Simulation summary

Task: estimate the r²SCAN result for the (110) surface of Y3PdCu2 (space group P4/mmm) (4.9 Å film).
Answer: average nearest-neighbour interatomic distance 2.751 Å, slab thickness between the outermost nuclei 2.559 Å and shortest nearest-neighbor distance 2.725 Å

Task: estimate the BEEF-vdW result for a platinum-for-iridium substitution (site 1 of 3) in monoclinic MgSc6Ir5 (space group C2/m, #12) (1/10 substitution).
Answer: average DOS within approximately ±0.4 eV of the Fermi level 0.416 states/eV per atom

Q: What does r2SCAN+SOC give for a neutral boron interstitial defect in tetragonal Ca3Pd2 (space group P4/mbm, #127) (supercell of 30 atoms)?
A: The average DOS within approximately ±0.4 eV of the Fermi level is 0.461 states/eV per atom.

Q: What does vdW-DF3-opt2 give for a (100)-oriented surface of tetragonal LaRhPdGa2 (space group P4/nmm, #129) (film thickness 6.5 Å)?
A: The theoretical E_gap is 0.00 eV.

Q: What does r²SCAN give for a neutral platinum antisite on the zinc site in triclinic Mg5Pt4Zn4 (space group P-1, #2) (supercell of 26 atoms)?
A: The average DOS within approximately ±0.4 eV of the Fermi level is 0.273 states/eV per atom.

Task: estimate the r2SCAN+rVV10 result for a (10-10)-oriented surface of hexagonal MnAl5 (space group P-62m, #189) (film thickness 4.0 Å).
Answer: net magnetic moment μ 0.58 μ_B/atom

Task: estimate the PBEsol result for tetragonal Pr2NBi (space group P4/nmm, #129).
Answer: average DOS within approximately ±0.2 eV of the Fermi level 3.612 states/eV per atom, near-E_F spin polarization 97.98 % and max. atomic spin moment m_s 1.835 Bohr magnetons

Q: What does PBEsol give for a neutral manganese antisite on the hafnium site in cubic MnHfF6 (space group Fm-3m, #225) (supercell of 32 atoms) (remark: doubtful)?
A: The theoretical max. energy gap near E_F is 0.574 eV.